Computed values

compound; space group; case; theory; remark; result
Ga2Au2Ce; I4/mmm, No. 139; -; DFT-PBEsol; doubtful; mean density of states in a window of roughly ±0.2 eV centred on EF 1.754 states/eV per atom
ScSbSe3; -; 2D sheet, biaxial strain ε∥ = -0.8%; DFT (LDA); -; electron effective mass 0.18 mₑ